First-principles data

The Li_Al-H_i complex in wurtzite aluminum nitride [P6_3mc, no. 186] (charge 0, spin 1/2, about Cs symmetry, nucleus: Al with 4 N at 1.87 to 1.93 Å and 1 Li at 2.62 Å, 1.93 Å from the atom with the most spin) was studied in PBEsol on HSE06 geometries, where its quadrupole coupling constant CQ(²⁷Al) equals 6.04 MHz and its N↑ − N↓ in the atom's Voronoi cell equals 0.002 electrons.
Interstitial Rh in alpha-Al2O3 [R-3c] (charge 0, spin 1/2, about C1 symmetry, nucleus: Al with 5 O at 1.78 to 2.20 Å and 1 Rh at 2.16 Å, 2.16 Å from the atom with the most spin) was studied in r2SCAN on HSE06 geometries, where its quadrupole coupling constant CQ(²⁷Al) equals -16.2 MHz and its N↑ − N↓ in the atom's Voronoi cell equals -0.024 electrons.